When Zr6Pd5Au in C2/m is calculated with r2SCAN, the Zr 4d PDOS at EF (states/eV/Zr atom) is 1.23, the Pd 4d PDOS at EF (states/eV/Pd atom) is 0.28 and the Au 5d PDOS at EF (states/eV/Au atom) is 0.13. When Zn4Ga7Al in P-3m1 is calculated with r2SCAN, the Zn 3d PDOS at EF (states/eV/Zn atom) is 0.011, the Ga 4s PDOS at EF (states/eV/Ga atom) is 0.10, the Ga 4p PDOS at EF (states/eV/Ga atom) is 0.28 and the Al 3p PDOS at EF (states/eV/Al atom) is 0.19. We ran r2SCAN on tetragonal Sc₂Al₂Ge₂C in #139 and found that its Sc 3d PDOS at EF (states/eV/Sc atom) is 0.14, its Al 3p PDOS at EF (states/eV/Al atom) is 0.019, its Ge 4s PDOS at EF (states/eV/Ge atom) is 0.003, its Ge 4p PDOS at EF (states/eV/Ge atom) is 0.12 and its C 2p PDOS at EF (states/eV/C atom) is 0.048. We ran r2SCAN on orthorhombic La₅Ru₂Au₂ in #64 and found that its La 5d PDOS at EF (states/eV/La atom) is 0.58, its La 4f PDOS at EF (states/eV/La atom) is 0.061, its Ru 4d PDOS at EF (states/eV/Ru atom) is 0.21 and its Au 5d PDOS at EF (states/eV/Au atom) is 0.038.